Computed values

rev-vdW-DF2 run on N2H4 on Ru(0001) with 5.9 preadsorbed CH3 per nm², 1.02 nm² surface supercell finished: shortest N–Ru bond length between adsorbate and surface = 2.19 angstrom, N-H bond length of the adsorbed species = 1.03 angstrom, intra-adsorbate N–N bond length = 1.48 angstrom